Computed values

DFT (r2SCAN) gives Co$_6$MgGe$_3$Si$_3$ (P$\bar{6}$m2) a density of states N(E) averaged over approximately E$_F$ ± 0.4 eV of 0.427 states/eV per atom.

DFT (LDA) predicts that PtMn$_3$Te$_4$ (C2/m) (spins ferromagnetic) has a density of states N(E) averaged over approximately E$_F$ ± 0.4 eV of 0.838 states/eV per atom, an electron spin polarization in an energy window around E$_F$ of -29.64 % and a largest local magnetic moment (spin contribution) of 3.510 μ_B.

DFT (r2SCAN) gives MoCrN$_2$ (P$\bar{3}$m1) (P-3m1 order with 12% unlike pairs) a density of states N(E) averaged over approximately E$_F$ ± 0.4 eV of 0.567 states/eV per atom.

DFT (r2SCAN) predicts that MoHfN$_2$ (P$\bar{6}$) (+1% uniaxial strain along [0001]) has a density of states N(E) averaged over approximately E$_F$ ± 0.4 eV of 0.170 states/eV per atom.

DFT (r2SCAN) predicts that PbBiO3 (Pm-3m) has a density of states N(E) averaged over approximately E$_F$ ± 0.4 eV of 0.136 states/eV per atom.

PBE+D3(BJ) predicts that CsCl-type PbLi (remark: doubtful: the k-mesh, or the interpolation on it, may be too coarse) has a density of states N(E) averaged over approximately E$_F$ ± 0.4 eV of 0.373 states/eV per atom.

DFT (r2SCAN) gives Sn$_4$O$_7$Te (Pmm2) (on the lattice of Zr4O7Te) a density of states N(E) averaged over approximately E$_F$ ± 0.4 eV of 0.115 states/eV per atom.

rev-vdW-DF2 gives Mo$_3$TiS$_8$ (P$\bar{6}$m2) a density of states N(E) averaged over approximately E$_F$ ± 0.4 eV of 0.138 states/eV per atom.

DFT (LDA) gives Hf$_4$CN$_3$ (C2/m) (started as C2/m (form 1)) a density of states N(E) averaged over approximately E$_F$ ± 0.4 eV of 0.255 states/eV per atom.

DFT-PBEsol predicts that ordered W$_{0.75}$Mo$_{0.25}$Si$_2$ (C2/m) (+1.5% uniaxial strain along [010], other dimensions held) has a density of states N(E) averaged over approximately E$_F$ ± 0.4 eV of 0.127 states/eV per atom, an energy difference ΔE with respect to the unstrained lattice of 3.927 meV atom⁻¹ and a σ$_{uniaxial}$ (tensile > 0) of 6.317 GPa.

revPBE predicts that cobalt(II,III) sulfide (Co$_3$S$_4$) (Fd$\bar{3}$m) (+1.5% uniaxial strain along [001]) has a density of states N(E) averaged over approximately E$_F$ ± 0.4 eV of 0.613 states/eV per atom.

DFT (LDA) gives TiTa$_3$Si$_8$ (C222) (-1.2% uniaxial strain along [010]) a density of states N(E) averaged over approximately E$_F$ ± 0.4 eV of 0.305 states/eV per atom.

GFN1-xTB (tight binding) predicts that B$_6$N$_5$Sb (Cm) has a density of states N(E) averaged over approximately E$_F$ ± 0.4 eV of 0.084 states/eV per atom.

DFT-PBE predicts that TaSiC$_2$ (P3m1) has a density of states N(E) averaged over approximately E$_F$ ± 0.4 eV of 0.322 states/eV per atom.

WC predicts that Pb3CdSn2Se6 (Cmmm) (on the lattice of Pb3CdSn2S6) (remark: doubtful) has a density of states N(E) averaged over approximately E$_F$ ± 0.4 eV of 0.093 states/eV per atom.

DFT (r2SCAN) predicts that As$_3$AlB$_2$N$_6$ (Amm2) has a density of states N(E) averaged over approximately E$_F$ ± 0.4 eV of 0.234 states/eV per atom.

DFT-PBEsol predicts that ZrTa2Nb3N6 (Cm) (-1.5% uniaxial strain along [001]) has a density of states N(E) averaged over approximately E$_F$ ± 0.4 eV of 0.272 states/eV per atom, an energy difference ΔE with respect to the unstrained lattice of 3.857 meV atom⁻¹ and a σ$_{uniaxial}$ (tensile > 0) of -7.873 GPa.

DFT-PBE gives Zr$_2$CN (C2/c) a density of states N(E) averaged over approximately E$_F$ ± 0.4 eV of 0.263 states/eV per atom and a relative energy vs. C2/m ordering of -0.216 meV atom⁻¹.

DFT-PBE predicts that Rh$_3$Ir$_3$HfAs$_4$ (Amm2) (+2% biaxial strain in the (100) plane, other dimensions held) has a density of states N(E) averaged over approximately E$_F$ ± 0.4 eV of 0.534 states/eV per atom, an energy difference ΔE with respect to the unstrained lattice of 14.11 meV atom⁻¹ and a mean in-plane stress σ$_∥$ (positive = tensile) of 6.819 GPa.

DFT-PBEsol gives Pt$_6$HfSi$_6$ (P6/mmm) (at 2.5 GPa) (remark: doubtful) a density of states N(E) averaged over approximately E$_F$ ± 0.4 eV of 0.453 states/eV per atom.

DFT-PBE predicts that hexagonal pentatantalum trisilicide has a density of states N(E) averaged over approximately E$_F$ ± 0.4 eV of 0.628 states/eV per atom.

GFN1-xTB (tight binding) predicts that GeSi$_5$C$_5$Sn (P3m1) (+1% biaxial strain in the (0001) plane) has a density of states N(E) averaged over approximately E$_F$ ± 0.4 eV of 0.068 states/eV per atom, an energy difference ΔE with respect to the unstrained lattice of 3.023 meV atom⁻¹ and a mean in-plane stress σ$_∥$ (positive = tensile) of 3.565 GPa.

rSCAN gives Li2MnTa3O8 (R3m) a density of states N(E) averaged over approximately E$_F$ ± 0.4 eV of 0.276 states/eV per atom, an electron spin polarization in an energy window around E$_F$ of 8.03 % and a largest local magnetic moment (spin contribution) of 4.311 μ_B.

DFT (LDA) predicts that SnCe$_2$S$_5$ (Pbam) (remark: doubtful) has a density of states N(E) averaged over approximately E$_F$ ± 0.4 eV of 1.202 states/eV per atom and an electron spin polarization in an energy window around E$_F$ of 63.05 %.

DFT (r2SCAN) predicts that Hf$_3$CN$_2$ (P2$_1$/m) (+1% biaxial strain in the (001) plane) has a density of states N(E) averaged over approximately E$_F$ ± 0.4 eV of 0.243 states/eV per atom, an energy difference ΔE with respect to the unstrained lattice of 3.862 meV atom⁻¹ and a mean in-plane stress σ$_∥$ (positive = tensile) of 5.448 GPa.

DFT-PBE gives Al$_6$Re (Cmcm) a density of states N(E) averaged over approximately E$_F$ ± 0.4 eV of 0.248 states/eV per atom.

DFT-PBE predicts that NiCoSi$_4$ (C2/m) (+1.5% uniaxial strain along [001]) has a density of states N(E) averaged over approximately E$_F$ ± 0.4 eV of 0.200 states/eV per atom, an energy difference ΔE with respect to the unstrained lattice of 1.631 meV atom⁻¹ and a σ$_{uniaxial}$ (tensile > 0) of 2.764 GPa.

DFT (r2SCAN) gives Ni$_8$CoFe$_3$ (P2/m) (+1.5% uniaxial strain along [001]) a density of states N(E) averaged over approximately E$_F$ ± 0.4 eV of 0.563 states/eV per atom, an electron spin polarization in an energy window around E$_F$ of -48.13 % and a largest local magnetic moment (spin contribution) of 3.203 μ_B.

DFT-PBE predicts that Al$_2$Zn$_3$Ge$_3$N$_8$ (Pm) has a density of states N(E) averaged over approximately E$_F$ ± 0.4 eV of 0.138 states/eV per atom.

r2SCAN+D3(BJ) predicts that ordered PtS$_{0.25}$SeTe$_{0.75}$ (Cm) has a density of states N(E) averaged over approximately E$_F$ ± 0.4 eV of 0.260 states/eV per atom.

DFT-PBEsol predicts that Mo$_5$NbN$_6$ (C2/m) (-3% uniaxial strain along [001]) has a density of states N(E) averaged over approximately E$_F$ ± 0.4 eV of 0.432 states/eV per atom, an energy difference ΔE with respect to the unstrained lattice of 20.33 meV atom⁻¹ and a σ$_{uniaxial}$ (tensile > 0) of -21.95 GPa.

DFT (r2SCAN) gives Ir$_2$Sr$_3$O$_7$ (Ccce) (remark: doubtful) a density of states N(E) averaged over approximately E$_F$ ± 0.4 eV of 0.514 states/eV per atom.